## TaNb3S8 [Immm]
LDA results
remark: doubtful: it includes the strain energy of another functional's geometry
enthalpy of mixing ΔH_mix from the P42/mnm end members NbS2 and TaS2: -2.268 meV per atom

## orthorhombic ordered Ta0.75Nb0.25S2 [Immm]
MS1 results
remark: doubtful: it includes the strain energy of another functional's geometry
enthalpy of mixing ΔH_mix from the P42/mnm end members NbS2 and TaS2: -2.696 meV per atom

## tetragonal ordered Ta0.5Nb0.5S2 [I41md]
GGA-PBEsol results
remark: doubtful: the cell and its end members may not have kept one structure
enthalpy of mixing ΔH_mix from the P42/mnm end members NbS2 and TaS2: -3.212 meV per atom